DFT results

## intermetallic Li3Ir3In2(112) in P-4m2
r2SCAN+rVV10 results
E_surf: 1.52 J m-2

## ZnGa2SnN4 (zinc gallium tin nitride) in Pc, (010)-oriented surface
r2SCAN meta-GGA results
E_surf: 1.43 J m-2

## TiMnFe2Ni4Sb4(101) in P-42m
r2SCAN meta-GGA results
E_surf: 1.38 J m-2

## Y2MgSe4 spinel(310)
r2SCAN meta-GGA results
E_surf: 0.65 J m-2

## intermetallic Y3Pt4Al7(001) in C2/m
r2SCAN meta-GGA results
E_surf: 1.42 J m-2

## LaCuSb (lanthanum copper antimonide) in P63/mmc, (10-14)-oriented surface
r2SCAN meta-GGA results
E_surf: 0.84 J m-2

## intermetallic FeGa5(310) in I4/mcm
r2SCAN meta-GGA results
E_surf: 0.92 J m-2

## InOCl in R3m, (01-18) surface
r2SCAN+rVV10 results
remark: may be polar
E_surf: 0.54 J m-2

## Zr2Be2I (zirconium beryllium iodide) in P63/mmc, (0001)-oriented surface, another cut of the same face
r2SCAN meta-GGA results
E_surf: 0.76 J m-2

## Pd2IrO6 (palladium iridium oxide) in P42/mnm, (211)-oriented surface
DFT (PBEsol) results
E_surf: 1.19 J m-2

## CuB2O4(123) in I-4
r2SCAN+U results
remark: may be polar
E_surf: 0.96 J m-2

## ordered ZrCoGa1.5Al3.5(101) in I4mm, non-spin-polarized
r2SCAN meta-GGA results
E_surf: 1.71 J m-2